First-principles data

We ran HSE06+D3 on K4Li2BiSb (Pmma, No. 51) and found that its calculated electronic band gap is 1.34 eV.

When KYSiSe4 (P21) is calculated with HSE06, the calculated electronic band gap is 3.11 eV.

When Y2Ru (I4/mcm, No. 140) is calculated with PBE, the D_calc is 6.29 g cm⁻³, the cohesive energy is 5.35 eV/atom and the density of states at the Fermi level is 0.72 per eV per atom.

When Ba2RhTaO6 (Fm-3m, No. 225) is calculated with r2SCAN, the Debye-averaged speed of sound is 3.93 km/s, the maximum speed of sound in any direction is 6.52 km/s, the slowest speed of sound in any crystal direction is 3.31 km/s, the acoustic impedance Z (polycrystal) is 50.8 MRayl and the Cahill's glass limit of the phonon thermal conductivity at room temperature is 1.12 W m-1 K-1.

When GaAs with 30% AlAs, doped with 10^18.5 cm⁻³ Zn, grown at 850 °C with anion share 0.6 and 10^−1 bar of hydrogen, annealed at 400 °C is calculated with VASP (PBEsol with hybrid band edges), the log10 hole carrier concentration (cm-3) is 18.28, the log10 of the compensating charge density in cm⁻³ is 15.46, the log10 dopant solubility [cm^-3] is 19.90 and the chemical potential excess over saturation is -0.592 eV.

We ran band alignment in G0W0 (on r2SCAN's bands) on the (01-15) surface of LiTaWO6 (R3) and found that its G0W0 ionization potential is 8.97 eV and its depth of the G0W0 conduction band minimum below the vacuum level at the most stable surface is 4.27 eV.

We ran HSE (33% exact exchange) defect energies in mass action on GaAs–AlAs alloy (33% AlAs) doped with Be to 10^17.53 cm⁻³ and grown at 600 °C at anion share 0.42 (remark: an upper limit) and found that its log10 of the compensating charge density in cm⁻³ is 12.

When tellurium in a 3-micron silicon layer with a doping density of 5×10^14 cm^-3 is calculated with PBE plus HSE06's difference at one k-point, with HSE06 band edges, the energy of the last level below the conduction-band edge is 0.210 eV.

When NiIn2 (Fm-3m, No. 225) is calculated with r2SCAN, the average volume per atom is 19.5 Å³/atom.

We ran HSE06 trap levels in multiphonon rate equations with Poisson's equation on threefold-coordinated F adjacent to Y in 2 nm HfO2 on 1.17 nm SiO2 and found that its log10 ΔVT [mV] is -1.00.

We ran PBE on a (311)-oriented surface of NiSi2 (Fm-3m, No. 225) (without spin polarization) and found that its electron work function is 4.87 eV. In experiments on NiSi2 (Fm-3m), the work function is 5.03 eV.

When CN grafted onto the Si-polar (111) surface of 3C-SiC strained by −1% is calculated with our DFT code (r2SCAN), the ionisation potential is 10.8 eV and the χ is 9.17 eV.

We ran r2SCAN on Zn2ThGe4O12 (P4/nbm, No. 125) and found that its net spin moment is 0.00 μ_B/atom.

We ran r2SCAN+rVV10 on a (100)-oriented surface of orthorhombic BaTiO3 and found that its E_surf is 1.34 J/m².

When Bi2OS2 (P4/nmm) is calculated with r2SCAN+rVV10, the formation energy from the elements is -0.79 eV/atom.

We ran PBE on a (100)-oriented surface of C15 CaAl2 and found that its E_surf is 0.97 J/m².